Calculated properties

When the fragmentation of surface-bound SiH₃CH₃ into CH₃ and SiH₃ adsorbates on Si-terminated NbSi₂(101̄2) after preadsorption of 16.9 × 10¹⁴ Nb atoms/cm² (in-plane cell area 1.53 nm²) is calculated with RPBE//rev-vdW-DF2 (remark: the surface itself rearranges; the layer rearranges into a lower form than its reference; the layer is metastable; only an estimate, as no saddle converged), the energy of the transition state relative to the gas-phase reactant is -0.97 eV.